Q: What does anisotropic Eliashberg theory in r2SCAN give for CaGa2Al2Ti5N10 in P3m1 (spin-orbit: if heavy)?
A: The anisotropic Eliashberg T_c (r2SCAN, with any spin-orbit correction) is 18.9 K.

Q: What does r2SCAN+rVV10, at 0 K, by one route give for In4CuK3Se8 in P2_1, no. 4?
A: The spontaneous polarization is 3.0 μC/cm².

Q: What does HSE06 hybrid DFT give for Mo2CrHg3B6P12 in P-62m?
A: The ΔE_f is -0.3 eV atom⁻¹.

Task: estimate the r2SCAN+U result for the (01-15) surface of NiSnO3 in R3c.
Answer: E_surf 1.9 J/m²

Q: What does HSE06 hybrid DFT give for Pd3CuO4 in Pmna, no. 53?
A: The ΔE_f is -0.6 eV atom⁻¹.

Q: What does r2SCAN meta-GGA give for the Be4Cu3Ni (211) surface in Im-3m, no. 229 (non-spin-polarized)?
A: The E_surf is 2.2 J/m².

Q: What does r2SCAN+rVV10 give for Cd2Ge2Te3Se in R3m, no. 160?
A: The G is 18 GPa and the Young's modulus of elasticity is 48 GPa.

Q: What does r2SCAN with independent particles and HSE06's gap, at long wavelengths give for NaCl-type barium oxide?
A: The static birefringence Δn (IPA) is 0.000 and the zero-frequency IPA refractive index n(0) is 1.92.
Measurements on it find a refractive index of 1.93 (rock salt).

Q: What does r2SCAN+U give for WMoO4 in P-6m2?
A: The magnetic moment is 0.0 μB/atom.

Task: estimate the DFT (PBEsol) result for ZrTiN2 in R-3m.
Answer: intrinsic (phonon-limited) resistivity along the easy transport direction at room temperature 14.69 μΩ·cm, ratio of the largest to the smallest principal resistivity 1.09, phonon-limited electrical resistivity at 77 K from the Ziman formula 1.21 μΩ·cm, temperature coefficient of the phonon-limited resistivity at room temperature 0.435 % per K, τ_Drude(300 K) 5.5 fs and ħω_p (PBEsol) 7.59 eV

Task: estimate the r2SCAN meta-GGA result for Al4NiMn in P1, no. 1.
Answer: magnetic moment 0.0 μB/atom

Task: estimate the r2SCAN meta-GGA result for NiZrGe in P-62m, no. 189.
Answer: volume per atom 16 A^3/atom

Task: estimate the TASK result for CaSnO2H2S2 in P-3m1, no. 164.
Answer: calculated min. direct gap minus E_g (TASK mGGA) 0.39 eV

Q: What does r2SCAN meta-GGA give for B19 IrW?
A: The root-mean-square Fermi speed ⟨v_F²⟩^(1/2) is 6.46 10⁵ m/s, the plasma energy along the a direction is 6.46 eV, the plasma frequency ω_p along b is 7.01 eV and the plasma frequency along the c axis is 6.26 eV.

Task: estimate the r2SCAN meta-GGA result for ZnSc2B6 in P6/mmm, no. 191.
Answer: crystallographic density D_x 4.19 g/cc, decomposition energy ΔE_d (compound minus competing phases) 93 meV atom⁻¹, cohesion energy 5.70 eV atom⁻¹ and DOS at E_F 0.18 per eV per atom

Task: estimate the r2SCAN meta-GGA result for Be5ZnTe6 in P3m1, no. 156.
Answer: ΔE_f -0.5 eV atom⁻¹